compound	space group	functional	result
BiSc₂	P4/nmm	r²SCAN	net magnetic moment μ 0.16 μ_B/atom
ZrAgInSn	Pmmm	r²SCAN	DOS at EF 0.35 per eV per atom
PaLiS₃	C2/m	r2SCAN+rVV10	atomic volume 24.2 A^3/atom
Li2PbTiCl8	P-1	r2SCAN+rVV10	effective mass of holes in the c direction 0.48 m0; mh at 2° to [100] 3.4 m0; effective hole mass at 2 degrees from the direction perpendicular to the a–c plane 10 m0
C2H3N	Cmc21	r2SCAN+rVV10 shifted to the HSE06 gap	long-wavelength refractive index 1.60; high-frequency dielectric constant ε∞ 2.56; RI at 589 nm 1.62; zero-frequency electronic birefringence Δn(0) 0.194; birefringence value (Δn) at λ = 589 nm 0.205; constringence 55
Mg2HfSnN4	P2/m	r²SCAN	Pugh's ratio B/G 1.42; longitudinal wave speed cL 6.95 km s⁻¹; shear wave velocity 4.19 km s⁻¹; mean sound speed 4.63 km s⁻¹; TD 616 K; minimum phonon thermal conductivity 1.7 W/(m K)
SnAg₄Te₅	I4/m	r2SCAN+rVV10	electronic density of states N(EF) with SO coupling 0.50 per eV per atom
NpCr₂Ba₃O₉	P3̄m1	r2SCAN+U	size of the spin moment per chromium atom with spin-orbit interaction included 2.39 μ_B; size of the spin moment per neptunium atom with spin-orbit interaction included 0.88 μ_B
In₉Y₂La	P4/mmm	r²SCAN	ρ × λ (worst axis) 14.2 ×10⁻¹⁶ Ω m²
Ti₂Gd₂O₅Te₂	I4/mmm	r²SCAN	θCW -16 K
TlPbTeI	R3m	HSE	calculated min. direct gap 1.50 eV; calculated E_gap with SO coupling 0.83 eV; calculated smallest direct gap including spin–orbit coupling (SOC) 0.84 eV
MnPd8Zn2	C2/m	r²SCAN	maximum spin moment within an atomic sphere 4.18 μ_B